Simulation summary

TASK run on near-interface Ga_Si in an a-SiO₂/a-InGaZnO₄ stack, 0.3 Å into the amorphous SiO2 from interface 2, at a site bonded to 4 O (remark: one site in one model; one charge is only metastable; the same calculation in HSE06 missed its lab check) finished: ε(0/-1) − E_VBM, a-InGaZnO₄ = -0.13 eV